DFT results

1. bare Mo(110), reaction AlHMe2 → AlMe2* + H* (dissociative adsorption), 1.12 nm² cell: r²SCAN+rVV10 Al-H distance at the transition state (a bond that the reaction breaks) 2.08 Å, lower bound on the transition state's imaginary frequency 403 cm-1